Simulation summary

Task: estimate the r2SCAN+rVV10 with HSE06 band edges result for the BaNbO3(111)/InGaO3(0001) interface (remark: this method failed a lab check: a barrier's change between two metals on one substrate).
Answer: electron barrier -0.20 eV and hole barrier 3.50 eV

Q: What does r2SCAN+rVV10 with HSE06 band edges give for Au(001)/zircon-type YPO4(100)?
A: The electron barrier is 4.30 eV.